formula; symmetry; system; theory; remark; result
4H-carborundum; -; nearest-neighbor N_i–S_C pair, charge-state-specific ground-state geometry; hybrid DFT (HSE06); not checked against measurements; "hydrostatic strain-induced shift in formation energy for charge state q = +1 at ΔV/V = -1.5%, with E_F at the valence band maximum 420 meV; hydrostatic strain-induced shift in formation energy for charge state q = +1 at ΔV/V = +1.5%, with E_F at the valence band maximum -408 meV; ΔE_form (+2% biaxial strain, (001) plane, q = +1, E_F at VBM) -1222 meV; strain-induced shift in formation energy for the lowest-energy defect orientation, uniaxial stress along [100], -1% strain, q = +1, E_F = E_VBM 172 meV; strain-induced shift in formation energy for the lowest-energy defect orientation, uniaxial stress along [100], +1% strain, q = +1, E_F = E_VBM -316 meV"
monoclinic hafnium dioxide; P21/c; nearest-neighbor W_Hf–Al_Hf pair, charge-state-specific ground-state geometry; hybrid DFT (HSE06); not checked against measurements; "hydrostatic strain-induced shift in formation energy for charge state q = +1 at ΔV/V = -1.5%, with E_F at the valence band maximum -190 meV; hydrostatic strain-induced shift in formation energy for charge state q = +1 at ΔV/V = +1.5%, with E_F at the valence band maximum 166 meV; ΔE_form (-2% biaxial strain, (001) plane, q = +1, E_F at VBM) -728 meV; ΔE_form (+2% biaxial strain, (001) plane, q = +1, E_F at VBM) 460 meV; change in defect formation energy at -1% strain under uniaxial stress along [100], charge state +1, Fermi level at the VBM -105 meV; change in defect formation energy at +1% strain under uniaxial stress along [100], charge state +1, Fermi level at the VBM 106 meV"